DFT results

According to r2SCAN+rVV10, In₅ICl₄ (C2/m) has a distance to the next valence band of 1.05 eV.
At the r2SCAN+rVV10 level, Ag₂Hg₂US₆ (C2/m) shows a distance to the next valence band of 0.67 eV.
According to r2SCAN meta-GGA, KRhO2 (R-3m) has a distance to the next valence band of 0.75 eV.
According to r2SCAN+rVV10, C₄H₆N₄O₈ (P1̄) has a distance to the next valence band of 0.00 eV.
According to r2SCAN+rVV10, TlPbTeI (R3m) has a distance to the next valence band of 1.08 eV.
At the r2SCAN+rVV10 level, C₁₃H₂₂O₂ (P2₁) shows a distance to the next valence band of 0.10 eV.
According to r2SCAN+rVV10, Ag₂In₂TeSe₃ (C2) has a distance to the next valence band of 0.08 eV.
According to r2SCAN+rVV10, Ba3Ag2S4 (C2/m) has a distance to the next valence band of 0.01 eV.
At the r2SCAN+rVV10 level, Ag₂CdCl₄ (I4̄2m) shows a distance to the next valence band of 0.00 eV.
According to r2SCAN meta-GGA, K3NaAg2H6 (P-3m1) has a distance to the next valence band of 0.00 eV.
According to r2SCAN meta-GGA, Mg3As2 (Ia-3) has a distance to the next valence band of 0.00 eV.
At the r2SCAN+rVV10 level, C₁₇H₁₅IO₂S (P1̄) shows a distance to the next valence band of 0.01 eV.